Simulation summary

HSE06 + spin-orbit coupling predicts that SnMgCu2Te4 [I-4, No. 82] has an undoped thermopower at room temperature with ∇T along a of -288 uV/K, an undoped thermopower at 600 K with ∇T along a of -178 uV/K, an undoped thermopower at 900 K with ∇T along a of -124 uV/K, a Seebeck coefficient S_c of the undoped material at room temperature of -156 uV/K, a Seebeck coefficient S_c of the undoped material at 600 K of -49 uV/K and a Seebeck coefficient S_c of the undoped material at 900 K of 28 uV/K.

r²SCAN + spin-orbit coupling predicts that Zn2Si2SbAs3 [C2] (remark: The undoped crystal's own electrons and holes change the coefficient by 10 μV/K or more up to 10¹⁸ per cm³ at 900 K, and the second set's often at heavier doping and lower temperature too. Those values hang on the gap, and on giving electrons and holes the same relaxation time. r2SCAN usually makes a gap too narrow. HSE06 gives these bands a gap of 1.29 eV) has a thermopower S (undoped, best-conducting direction, 600 K) of -310 uV/K, a thermopower S (undoped, best-conducting direction, 900 K) of -205 uV/K, a zero-doping Seebeck coefficient at 600 K in the second most conductive principal direction of -322 uV/K, a zero-doping Seebeck coefficient at 900 K in the second most conductive principal direction of -215 uV/K, an intrinsic Seebeck coefficient along the least conductive principal axis at 600 K of -104 uV/K and an intrinsic Seebeck coefficient along the least conductive principal axis at 900 K of -66 uV/K.

r²SCAN + spin-orbit coupling predicts that 2H-GaAgO2 [P63/mmc, No. 194] (remark: The undoped crystal's own electrons and holes change the coefficient by 10 μV/K or more up to 10¹⁸ per cm³ at 900 K, and the second set's often at heavier doping and lower temperature too. Those values hang on the gap, and on giving electrons and holes the same relaxation time. r2SCAN usually makes a gap too narrow. HSE06 gives these bands a gap of 2.05 eV) has an undoped thermopower at 900 K with ∇T along a of -240 uV/K and a Seebeck coefficient S_c of the undoped material at 900 K of -465 uV/K.

r²SCAN + spin-orbit coupling gives PdNi3Ti2HfAs4 [Pm, No. 6] (remark: The undoped crystal's own electrons and holes change the coefficient by 10 μV/K or more up to 10²⁰ per cm³ at 300 K, up to 10²¹ at 600 K and up to 10²¹ at 900 K, and the second set's often at heavier doping and lower temperature too. Those values, of which some even have their sign reversed, hang on the overlap, and on giving electrons and holes the same relaxation time. r2SCAN can close a real gap. HSE06 gives these bands no gap) a Seebeck coefficient at zero doping and T = 300 K of -14 uV/K, a Seebeck coefficient at zero doping and T = 600 K of -6 uV/K and a Seebeck coefficient at zero doping and T = 900 K of -2 uV/K.

r²SCAN + spin-orbit coupling predicts that Cd4MgO5 [I-4, No. 82] (remark: The undoped crystal's own electrons and holes change the coefficient by 10 μV/K or more up to 10¹⁸ per cm³ at 600 K and up to 10¹⁹ at 900 K, and the second set's often at heavier doping and lower temperature too. Those values, of which some even have their sign reversed, hang on the gap, and on giving electrons and holes the same relaxation time. r2SCAN usually makes a gap too narrow. HSE06 gives these bands a gap of 1.62 eV) has an undoped thermopower at 600 K with ∇T along a of -462 uV/K, an undoped thermopower at 900 K with ∇T along a of -304 uV/K, a Seebeck coefficient S_c of the undoped material at 600 K of -452 uV/K and a Seebeck coefficient S_c of the undoped material at 900 K of -296 uV/K.

r²SCAN + spin-orbit coupling predicts that VAgF6 [C2/m, No. 12] (remark: The undoped crystal's own electrons and holes change the coefficient by 10 μV/K or more up to 10¹⁹ per cm³ at 900 K, and the second set's often at heavier doping and lower temperature too. Those values hang on the gap, and on giving electrons and holes the same relaxation time. r2SCAN usually makes a gap too narrow. HSE06 gives these bands a gap of 2.10 eV) has a thermopower S (undoped, best-conducting direction, 600 K) of 780 uV/K, a thermopower S (undoped, best-conducting direction, 900 K) of 558 uV/K, a zero-doping Seebeck coefficient at 600 K in the second most conductive principal direction of 862 uV/K, a zero-doping Seebeck coefficient at 900 K in the second most conductive principal direction of 597 uV/K, an intrinsic Seebeck coefficient along the least conductive principal axis at 600 K of -211 uV/K and an intrinsic Seebeck coefficient along the least conductive principal axis at 900 K of 138 uV/K.

HSE06 + spin-orbit coupling predicts that TiGeTe6 [C2/m, No. 12] has an intrinsic Seebeck coefficient along the least conductive principal axis at room temperature of -586 uV/K, an intrinsic Seebeck coefficient along the least conductive principal axis at 600 K of -348 uV/K and an intrinsic Seebeck coefficient along the least conductive principal axis at 900 K of -244 uV/K.

HSE06 + spin-orbit coupling gives GaMgLa [P-62m, No. 189] an undoped thermopower at room temperature with ∇T along a of 10 uV/K, an undoped thermopower at 600 K with ∇T along a of 18 uV/K, an undoped thermopower at 900 K with ∇T along a of 7 uV/K, a Seebeck coefficient S_c of the undoped material at room temperature of -31 uV/K, a Seebeck coefficient S_c of the undoped material at 600 K of -27 uV/K and a Seebeck coefficient S_c of the undoped material at 900 K of -8 uV/K.

HSE06 + spin-orbit coupling predicts that Al5Sb3Te3 [Pmm2, No. 25] has a Seebeck coefficient at zero doping and T = 900 K of -354 uV/K.

HSE06 + spin-orbit coupling predicts that Bi2CaO6 [P42/mnm, No. 136] has a Seebeck coefficient at zero doping and T = 600 K of -698 uV/K and a Seebeck coefficient at zero doping and T = 900 K of -492 uV/K.

r²SCAN + spin-orbit coupling gives GaCd2AgO4 [I-42m, No. 121] (remark: The undoped crystal's own electrons and holes change the coefficient by 10 μV/K or more up to 10²⁰ per cm³ at 300 K, up to 10²¹ at 600 K and up to 10²¹ at 900 K, and the second set's often at heavier doping and lower temperature too. Those values, of which some even have their sign reversed, hang on the overlap, and on giving electrons and holes the same relaxation time. r2SCAN can close a real gap. HSE06 gives these bands a gap of 1.07 eV) an undoped thermopower at room temperature with ∇T along a of -34 uV/K, an undoped thermopower at 600 K with ∇T along a of -43 uV/K, an undoped thermopower at 900 K with ∇T along a of -53 uV/K, a Seebeck coefficient S_c of the undoped material at room temperature of -74 uV/K, a Seebeck coefficient S_c of the undoped material at 600 K of -82 uV/K and a Seebeck coefficient S_c of the undoped material at 900 K of -89 uV/K.

r²SCAN + spin-orbit coupling predicts that Hg5Te4Se [R3m, No. 160] (remark: The undoped crystal's own electrons and holes change the coefficient by 10 μV/K or more up to 10¹⁹ per cm³ at 300 K, up to 10²⁰ at 600 K and up to 10²⁰ at 900 K, and the second set's often at heavier doping and lower temperature too. Those values, of which some even have their sign reversed, hang on the overlap, and on giving electrons and holes the same relaxation time. r2SCAN can close a real gap. HSE06 gives these bands a gap of 0.01 eV) has an undoped thermopower at room temperature with ∇T along a of 15 uV/K, an undoped thermopower at 600 K with ∇T along a of -19 uV/K and an undoped thermopower at 900 K with ∇T along a of -22 uV/K.